First-principles data

According to HSE06+D3, ZrMoWO<sub>8</sub> (space group P3m1, trigonal) (remark: doubtful: the cell and its end members may not have kept one structure) has a mixing enthalpy with respect to P-3m1 ZrMo<sub>2</sub>O<sub>8</sub> and P-3m1 ZrW<sub>2</sub>O<sub>8</sub> of -1.528 meV atom⁻¹.